We ran DFT-r2SCAN on MgPd2Sn2 [Pmmn] and found that its palladium 4d occupation number per atom is 9.4, its band center ε_4d − EF of occupied Pd states is -3.55 eV, its tin 5s occupation number per atom is 1.5, its band center ε_5s − EF of occupied Sn states is -7.62 eV, its tin 5p occupation number per atom is 2.8 and its band center ε_5p − EF of occupied Sn states is -3.33 eV.